ordered Ga₀.₁₂₅Al₀.₈₇₅P (Pm, no. 6), -2% uniaxial strain along [010] by PBEsol -> electron effective mass m* 0.32 mₑ